First-principles data

formula  symmetry  functional  volume [Å3/atom]
Pb3ZrTi2O9  Pm  PBE  14